Formula	Symmetry	Case	Method	Remark	Surface formation energy [J/m²]
ordered Sc$_{0.5}$Al$_{0.5}$N(110)	P4/mmm	15.0 Å thick film	PBEsol	-	1.14
ordered In$_{0.5}$Ga$_{0.5}$Sb(11-20)	P3m1	6.8 Å thick film	PBE	-	0.33
HfMoN$_2$(11-20)	P-6m2	7.3 Å thick film	PBE	doubtful: it includes the strain energy of another functional's geometry	2.22
TiP-type HfAs(11-20)	-	7.5 Å thick film	PBEsol	-	1.60
TaNbAsP	Imm2	(010) surface, 6.9 Å film	PET-OMAD-S (machine-learned potential)	-	2.59
VMoN$_2$(11-20)	P-6m2	5.6 Å thick film	PBE	-	2.50
BaAg$_2$S$_2$(11-20)	P-3m1	4.3 Å thick film	PBEsol	-	0.44
ordered AlAs$_{0.5}$Sb$_{0.5}$(11-20)	R3m	10.4 Å thick film	PET-MAD-S 1.6+D3(BJ) (machine-learned potential)	-	0.80
Cs$_2$AgCuO$_2$(010)	C2/m	5.9 Å thick film	MACE-MPA-0 (machine-learned potential)	-	0.14
MnP-type NiSi	Pnma	(001) surface, 8.3 Å film	r²SCAN	doubtful: it includes the strain energy of another functional's geometry	2.05
RhCo(11-20)	R-3m	6.5 Å thick film	PBEsol	-	2.64
SrSnS$_3$(010)	Pnma	7.7 Å thick film	PBEsol	-	0.58
B2 CoAl(110)	Pm-3m	18.1 Å thick film	LDA	doubtful: it includes the strain energy of another functional's geometry	2.53
CrB-type SrSi(100)	Cmcm	7.2 Å thick film	PBE	-	0.91
B19 TiPt(001)	Pmma	19.3 Å thick film	EAM (force field)	-	1.60
CaLaCu$_4$Ge$_4$(010)	C2/m	8.4 Å thick film	PBE	-	1.14